DFT results

Sb at the Σ13 (431)[-111] symmetric tilt grain boundary in bcc Mo (most stable site, one solute atom per 1.01 nm²) was studied in r2SCAN, where its nearest Mo neighbor distance of the Sb solute equals 2.77 Å, its Q$_{Bader}$(Sb solute) equals -0.40 e and its Voronoi volume of the Sb solute equals 18.7 Å³.